Simulation summary

rhombohedral AuInGe2O6 (space group R3, No. 146)
functional: GGA-PBEsol
bulk modulus: 160 GPa

MoNi5 (space group Cmmm), at 4 GPa
functional: HSE
calculated bandgap energy: 0.00 eV

orthorhombic Hf2ZrGa3Al6 (space group Fmmm, No. 69)
functional: MS-B86bl
volume per atom: 17.3 Å³/atom

hexagonal YCo3B2 (space group P6/mmm, No. 191), at p = 20 GPa
functional: HSE
lowest optical phonon frequency at Γ (imaginary shown as negative): 186.4 1/cm

NbW4Mo (space group C2/m), +3% uniaxial strain along [010]
functional: MACE-MPA-0 (machine-learned potential)
remark: without LO-TO splitting
top zone-centre optical mode: 255 1/cm

PtNiCuAl2 (space group Cm)
functional: HSE
mean density of states in a window of roughly ±0.4 eV centred on E_F: 0.347 states/eV per atom

KNaLi2Be4P4 (space group C2/m)
functional: GGA-PBEsol
electron band mass: 0.42 m₀

ZrVSi2O7 (space group C2)
functional: LDA
remark: doubtful: it includes the strain energy of another functional's geometry
ΔE_f: -3.05 eV atom⁻¹

rhombohedral Be4HgS5 (space group R3m, No. 160)
functional: evGW0@PBEsol
calculated smallest direct gap: 2.150 eV

Hg6SeTe5 (space group P3m1)
functional: PET-OMat-S (machine-learned potential)
ΔE_f: -0.16 eV atom⁻¹

Na2TeI6 (space group P-31m)
functional: LDA
lowest optical phonon frequency at Γ (imaginary shown as negative): 13.59 1/cm

rhombohedral Ag2TeI6 (space group R-3, No. 148)
functional: rVV10
remark: without LO-TO splitting
top zone-centre optical mode: 139 1/cm

AlB3Sb2As2 (space group Cm)
functional: PET-OMAD-S (machine-learned potential)
lowest optical phonon frequency at Γ (imaginary shown as negative): 65.28 1/cm

monoclinic In2AlGaSe4 (space group C2, No. 5)
functional: sX-LDA
calculated smallest direct gap: 1.385 eV

tetragonal TaPd2Ni (space group P4/mmm, No. 123)
functional: PET-OMat-S (machine-learned potential)
ΔE_f: -0.25 eV atom⁻¹

orthorhombic HgPb3S2Se2 (space group Pmm2, No. 25)
functional: HISS
volume per atom: 26.7 Å³/atom